{"formula": "VSeSH", "sg": "Pm", "xc": "r2SCAN+D3(BJ)", "formation energy from the elements [eV/atom]": -0.69}
{"formula": "CaPd2SiP", "sg": "I4mm", "xc": "DFT (LDA)", "remark": "doubtful: it includes the strain energy of another functional's geometry", "formation energy from the elements [eV/atom]": -0.93}
{"formula": "Hf4Zr4CN", "sg": "C2/m", "xc": "hybrid DFT (HSE06)", "formation energy from the elements [eV/atom]": -0.59}
{"formula": "orthorhombic PdS2", "sg": "Pbca", "case": "sheet, 1 layer", "xc": "r2SCAN+rVV10", "formation energy from the elements [eV/atom]": -0.29}
{"formula": "Rh4Pt", "sg": "I4/m, #87", "xc": "vdW-DF3-opt1", "remark": "doubtful: it includes the strain energy of another functional's geometry", "formation energy from the elements [eV/atom]": -0.01}
{"formula": "Cs2LiAgBr4", "sg": "P4mm", "xc": "DFT (PBEsol)", "formation energy from the elements [eV/atom]": -1.49}
{"formula": "HfZrNbS6", "sg": "P312, #149", "xc": "vdW-DF3-opt2", "remark": "doubtful: it includes the strain energy of another functional's geometry", "formation energy from the elements [eV/atom]": -1.51}
{"formula": "WGeAs", "sg": "C2/m, #12", "xc": "TPSS", "remark": "doubtful: it includes the strain energy of another functional's geometry", "formation energy from the elements [eV/atom]": -0.04}
{"formula": "Sn5GeSi2C4", "sg": "P1", "xc": "DFT (r2SCAN)", "formation energy from the elements [eV/atom]": 0.63}
{"formula": "FeCoPt5Ni3", "sg": "Cm, #8", "xc": "PET-OMat-S (machine-learned potential)", "formation energy from the elements [eV/atom]": -0.15}
{"formula": "Ti8Fe3CoIn4", "sg": "P1, #1", "xc": "hybrid DFT (HSE06)", "remark": "doubtful: it includes the strain energy of another functional's geometry", "formation energy from the elements [eV/atom]": 0.01}
{"formula": "Hf4NbMoN6", "sg": "Amm2, #38", "xc": "DFT (PBEsol)", "formation energy from the elements [eV/atom]": -1.52}
{"formula": "Ag3Sb", "sg": "P63/mmc, #194", "xc": "MACE-MPA-0 (machine-learned potential)", "formation energy from the elements [eV/atom]": 0.01, "experiment": "Ag3Sb (phase not stated): formation enthalpy = -23 kJ/mol, or -0.0596 eV/atom (298 K)"}
{"formula": "Ir2RhPt12", "sg": "I4/m, #87", "xc": "vdW-DF", "remark": "doubtful: it includes the strain energy of another functional's geometry", "formation energy from the elements [eV/atom]": 0.08}
{"formula": "La2YLu3O9", "sg": "P3m1, #156", "xc": "DFT (PBEsol)", "formation energy from the elements [eV/atom]": -3.49}
{"formula": "NiCu3", "sg": "P4/mmm", "xc": "r2SCAN+rVV10", "formation energy from the elements [eV/atom]": 0.03}
{"formula": "LaYPt2", "sg": "Amm2, #38", "xc": "DFT (r2SCAN)", "formation energy from the elements [eV/atom]": -1.30}
{"formula": "Ge6TeSe5", "sg": "Cm, #8", "xc": "DFT (r2SCAN)", "formation energy from the elements [eV/atom]": -0.14}
{"formula": "Mg2Zn3STe4", "sg": "R3m", "xc": "DFT (r2SCAN)", "formation energy from the elements [eV/atom]": -0.85}
{"formula": "W5MoNi2", "sg": "P-4m2, #115", "xc": "hybrid DFT (HSE06)", "formation energy from the elements [eV/atom]": 0.25}
{"formula": "Y5InAl4", "sg": "P4/mmm, #123", "xc": "DFT (r2SCAN)", "formation energy from the elements [eV/atom]": -0.49}
{"formula": "Ba2N2Cl", "sg": "C2/c, #15", "xc": "PET-MAD-S 1.6 (machine-learned potential)", "formation energy from the elements [eV/atom]": -1.48}
{"formula": "Ir2AuZn3", "sg": "P4/mmm, #123", "xc": "r2SCAN+SOC", "remark": "doubtful: it includes the strain energy of another functional's geometry", "formation energy from the elements [eV/atom]": -0.21}
{"formula": "Ni3Cu2Al", "sg": "P-3m1", "xc": "DFT (LDA)", "remark": "doubtful: it includes the strain energy of another functional's geometry", "formation energy from the elements [eV/atom]": -0.27}